Within r2SCAN, TaO(AsO4) (No. 36) is found to have a V/N of 16 A^3/atom.